Calculated properties

With r2SCAN meta-GGA, we obtain for Rh diffusing interstitially in V2N in P-31m a Bader charge of Rh in the lowest-energy configuration of -1.54 e, a local magnetic moment on Rh in the most stable configuration of 0 Bohr magnetons, a defect relaxation volume in the ground state of 18.7 Å3 and a closest Rh-V contact in the lowest-energy structure of 2.16 angstrom.
Calculations on the band of the symmetric C-H stretch of CH3 bonded to three Ru (one mode per cell) at the reacting site after the step AlMe2(OiPr) → AlMe(OiPr)* + Me* on clean Ru(0001) surface (1.0 nm² surface cell) with rev-vdW-DF2 (remark: not checked against measurements; the product may have lower forms) yield an I_IR per cell (E ⊥ surface) of 0.0 km/mol.
With transition-state theory on RPBE//r²SCAN+rVV10, we obtain for the ligand transfer F* + SOCl2 → Cl* + SOFCl, which hands Cl to a top Zr atom (originally bonded to 6 F) on β-ZrF4(-111) (1.80 nm² cell) (remark: r2SCAN+rVV10 missed its lab check on barriers; the barrier may be largely the molecule's release from another site) a log10 of the reaction rate per free site (s⁻¹) from the gas at 1 Torr and 150 °C of -19.3, a log10 of the reaction rate per free site (s⁻¹) from the gas at 1 Torr and 250 °C of -15.6 and a log10 of the reaction rate per free site (s⁻¹) from the gas at 1 Torr and 350 °C of -13.1.
With DLPNO-CCSD(T)/CBS//B3LYP-D4 plus ωB97M-V/SMD solvation, we obtain for Si–N bond cleavage by F⁻ in the silicon nitride cluster model Si(NH2)3-NH2 in aqueous solution (4 extra explicit H2O, [etchant] = 1 M, associative pathway) (remark: this method missed its lab check) a G(TS3, Si-N breaking) − ΣG(isolated reactants) at 25 °C of 50.5 kJ mol⁻¹ and a relative Gibbs energy of the post-reaction complex (25 °C, separated reactants as zero) of -15.0 kJ mol⁻¹.
With PBE0-D3(BJ) on r²SCAN+rVV10 geometries, we obtain for the reaction Zn-O + H2 → Zn-H + H-O of one molecule with one Zn-O bond in vitreous Zn2SiO4 (at one representative 1.94 Å Zn–O bond, attacked Zn coordinated by 4 O, leaving O by 1 Si and 2 Zn at 101° and 134° to that bond) (remark: not checked against measurements; a learned potential made the glass; the search is unsure in glasses with a metal) an energy of the pre-reaction complex relative to the gas-phase molecule and the bare glass of 0.40 eV.
With r²SCAN + harmonic transition-state theory, we obtain for an O vacancy near the interface of HfO2/SiO2 on Si0.5Ge0.5(001) strained to Si (0.3 Å into the Si0.5Ge0.5 from interface 1, the upper (001) face of Si0.5Ge0.5 against SiO2, total charge 0, reaction: Si-Si + HF → Si-F + H-Si) (remark: one path at one site in one model; an end point may not be fully relaxed; more than one step, with one saddle converged; only H's modes are counted; no tunnelling; not checked against measurements) a hydrogen-to-deuterium isotope effect on the backward reaction rate at 125 °C of 2.0 and a hydrogen-to-deuterium isotope effect on the backward reaction rate at 400 °C of 1.6.
With PBEsol ΔSCF on r²SCAN+rVV10 geometries, we obtain for a C atom (bonded to H and 2 C, and to 2 Mo of the surface; one of 2 alike) of intact adsorbed (benzene)(1,3-cyclohexadiene)ruthenium on clean Mo(110) surface (adsorbate coverage of 0.89 per nm²) (remark: its lab check passed, but had no case like this; partly dissociated, with a bond stretched by over 18%) a C 1s binding energy (referenced to the Fermi level, calibrated to one measured line) of 284.49 eV.
With HSE06 ΔSCF on r²SCAN+rVV10 geometries, we obtain for a surface Ge atom (bonded to 2 Si and Ge, and to Si of the adsorbate; 0.4 Å below the adsorbate-free surface's top heavy atom) beside reacted trisilylamine (split into SiH3 (on Ge) and H6NSi2 (on Si)) on p(2×2) asymmetric-dimer phase of clean Si0.5Ge0.5(100) (adsorbate coverage of 0.82 per nm²) (remark: its lab check passed, but had no case like this; one random arrangement of the alloy; a 3p hole stands in for the 3d one; other products may be lower) a binding energy E_b of the germanium 3d5/2 level with respect to the vacuum level of the surface without adsorbates (calibrated to one measured line) of 34.04 eV and a Ge 3d5/2 binding energy shift relative to the substrate peak of 0.11 eV.
Calculations on XeF2 on unpassivated, bare Cu(100) (coverage 0.99 per nm², reacted: split into Xe (on Cu) and 2 × F (on Cu), 2 Xe-F bonds opened) with r²SCAN+rVV10 yield a net Bader charge of the original adsorbate species of -1.39 e and a work function shift upon adsorption of 0.14 eV.
Calculations on one Ca atom on free-standing monolayer 1H-MoSe2 with a vacancy of one Mo and three of its Se neighbours (cut from the upper face) (where it lands from below) with r²SCAN+rVV10 yield a net atomic charge of Ca from Bader analysis of 1.44 e, a Ca magnetic moment (Hirshfeld) of 0.00 Bohr magnetons, a N↑ − N↓ of 0.0 Bohr magnetons, a shortest Ca-Se distance of 2.77 angstrom and a shortest Ca-Mo distance of 3.10 angstrom.
With DFT (PBEsol), we obtain for In/Pd(100) (single adatom) a shortest distance to an Pd atom at the transition state of the lowest-barrier hop of 2.58 angstrom, a saddle-point height over the outermost atom of the clean surface, lowest-energy hopping path of 2.16 angstrom, a Bader charge at the transition state of the lowest-barrier hop of 0.53 e and an absolute Hirshfeld spin moment of the adatom at the saddle point of the easiest hop of 0.00 Bohr magnetons.
Calculations on gaseous MoH2(EtCp)I with ωB97M-V//ωB97X-D3(BJ) yield an E(triplet) − E(singlet) of 26.0 kJ mol⁻¹.